| compound | space group | system | functional | remark | result |
|---|---|---|---|---|---|
| tetragonal SnHfGe2O8 | I-4, No. 82 | F substitutional on O (2-fold site), 6.25% F | GGA-PBEsol | - | lattice parameter along the a axis 4.885 Å; c lattice constant 10.75 Å; mean nearest-neighbor distance dNN of the dopant site 2.067 Å; volume change per atom 3.255 % |
| Ge9Si5 | Cm | P substituting for Si (site 2 of 5), 1 in 15 | GFN1-xTB (tight binding) | - | theoretical largest energy gap near the Fermi level 0.265 eV; theoretical occupied-unoccupied gap 0.000 eV |
| monoclinic Tl4O3 | P21/m, No. 11 | nanosheet, 1 layer | rev-vdW-DF2 | - | average nearest-neighbour interatomic distance 2.375 Å; geometric thickness (center to center of the outermost atoms) 7.564 Å; lattice parameter along the a axis 3.524 Å; cell length b 7.664 Å |
| WS3 | P4/ncc | - | GGA-PBE | - | lattice parameter along the a axis 5.849 Å; c lattice constant 12.98 Å |
| MnP2SnSe4S2 | - | sheet | HSE | doubtful: it includes the strain energy of another functional's geometry | mixing enthalpy ΔH_mix with respect to MnP2SnS6 and MnP2SnSe6 in the same 2D structure 1.167 meV per atom |
| monoclinic MoW | C2/m, No. 12 | (100) surface plane, 8.9 Å film | vdW-DF-cx | - | D(E) averaged from about 0.2 eV below to about 0.2 eV above EF 0.824 states/eV per atom |
| monoclinic AlGaP2 | Pm, No. 6 | neutral Ga vacancy (site 3 of 3), 24-atom cell, from the pure elements | RPBE | doubtful: it includes the strain energy of another functional's geometry | ΔEf 3.97 eV |
| tetragonal PbF2 | P41212, No. 92 | (001) surface plane, 10.0 Å film | optB86b-vdW | - | conduction band minimum below the vacuum level 2.52 eV |